Simulation summary

Na2BO3H (Pnma), n-type conduction by r²SCAN with spin–orbit coupling -> thermoelectric power (TEP) at 900 K with doping of 1e+18 per cubic centimetre -554 uV/K, thermoelectric power (TEP) at 900 K with doping of 1e+19 per cubic centimetre -357 uV/K, thermoelectric power (TEP) at 900 K with doping of 1e+20 per cubic centimetre -172 uV/K
calcium metavanadate (C2/m) by r2SCAN -> specific heat at constant volume at 298 K 0.686 J/g·K
BaScSe2F (P4/mmm) by r2SCAN -> clamped-ion dielectric permittivity ε(∞) 6.10, ionic contribution to the dielectric constant 16.2, refr. index 2.47, n_max − n_min 0.516, reflectance R (hν < E_g) 0.179, electronic polarisability 18.0 Å³ per formula unit
ZnCu2GeSe2S2 (Fmm2), valence-band holes by r²SCAN with spin–orbit coupling (remark: The undoped crystal's own electrons and holes change the coefficient by 10 μV/K or more up to 10¹⁸ per cm³ at 600 K and up to 10¹⁹ at 900 K, and the second set's often at heavier doping and lower temperature too. Those values, of which some even have their sign reversed, hang on the gap, and on giving electrons and holes the same relaxation time. r2SCAN usually makes a gap too narrow. HSE06 gives these bands a gap of 1.13 eV) -> maximum power factor divided by relaxation time at 300 K 14 ×10¹⁰ W/(m K² s), maximum power factor divided by relaxation time at 600 K 46 ×10¹⁰ W/(m K² s), maximum power factor divided by relaxation time at 900 K 75 ×10¹⁰ W/(m K² s)